AgMgCa2Sr2 (P-1, No. 2) by DFT (r2SCAN) => mean separation ⟨d⟩ between magnesium and its 8 closest neighbors 3.415 Å
AgMg3Ca4Sr4 (P1, No. 1) by DFT (r2SCAN) => mean separation ⟨d⟩ between magnesium and its 8 closest neighbors 3.480 Å
ZnMgSiGeO6 (Cm, No. 8) by hybrid DFT (HSE06) => mean separation ⟨d⟩ between magnesium and its 8 closest neighbors 2.221 Å, mean separation ⟨d⟩ between zinc and its 8 closest neighbors 2.245 Å